With r²SCAN+rVV10, we obtain for an F atom (bonded to B; accepting 2 H bonds from O) of intact adsorbed BF3 on amorphous SiO₂ surface at a coverage of 4.1 OH per nm² (0.69 nm⁻² coverage) (remark: one small patch, and a learned potential made the glass; the surface is metastable, as it has a lower form; at best metastable, as a reacted form is lower) an internuclear distance of the fluorine-boron bond of 1.41 Å, a minimum H···A hydrogen-bond distance with this atom as acceptor A and O as donor of 1.88 Å and a z coordinate relative to the highest non-hydrogen atom of the slab without adsorbate of 0.4 Å.